Simulation summary

DFT-LDA gives hexagonal AgAuCs$_2$Te$_2$ (space group P-6m2, #187) (+0.5% uniaxial strain along [0001]) an E$_{strained}$ − E$_{unstrained}$ of 0.082 meV/atom and a uniaxial stress (tension positive) of 0.170 GPa. DFT (PBEsol) predicts that tetragonal zinc aluminum selenide (ZnAl$_2$Se$_4$) (space group P-42m, #111) (-0.75% uniaxial strain along [110]) has an E$_{strained}$ − E$_{unstrained}$ of 0.386 meV/atom and a uniaxial stress (tension positive) of -0.658 GPa. mBEEF gives orthorhombic distrontium stannate (Sr$_2$SnO$_4$) (space group Cmce, #64) (-2% biaxial strain in the (100) plane) an E$_{strained}$ − E$_{unstrained}$ of 9.774 meV/atom and a mean in-plane stress σ$_∥$ (positive = tensile) of -5.242 GPa. mBEEF predicts that rhombohedral Br$_6$Li$_2$RbSb (space group R-3, #148) (-1.6% biaxial strain in the (0001) plane) has an E$_{strained}$ − E$_{unstrained}$ of 0.383 meV/atom and a mean in-plane stress σ$_∥$ (positive = tensile) of -0.374 GPa. DFT (PBEsol) gives orthorhombic Al$_2$AsGa$_3$Sb$_4$ (space group Imm2, #44) (-0.75% uniaxial strain along [010]) an E$_{strained}$ − E$_{unstrained}$ of 0.411 meV/atom and a uniaxial stress (tension positive) of -0.640 GPa. r2SCAN meta-GGA gives cubic CoSiV (space group F-43m, #216) (+2.4% biaxial strain in the (001) plane) an E$_{strained}$ − E$_{unstrained}$ of 17.16 meV/atom and a mean in-plane stress σ$_∥$ (positive = tensile) of 8.621 GPa. r2SCAN meta-GGA predicts that hexagonal magnesium carbodiimide (MgCN$_2$) (space group P6$_3$/mmc, #194) (+1.5% shear strain between [1-100] and [11-20]) has an E$_{strained}$ − E$_{unstrained}$ of 0.425 meV/atom and a shear stress of 0.833 GPa. BEEF-vdW gives hexagonal Ga$_2$GeRb$_2$Si (space group P-6m2, #187) (+2% biaxial strain in the (0001) plane) an E$_{strained}$ − E$_{unstrained}$ of 7.094 meV/atom and a mean in-plane stress σ$_∥$ (positive = tensile) of 1.730 GPa.